[r2SCAN] cubic Cu₃AsSe₄ [P-43m]: heat of formation = -0.19 eV atom⁻¹ [experiment: Cu3AsSe4 (I-42m): formation enthalpy -157.2 kJ/mol (298 K, EMF)]
[r2SCAN] CaLaRu2Sn2 [P4mm], Ga substituting for Sn (site 2 of 2), 1 in 8: energy of substitution = 0.07 eV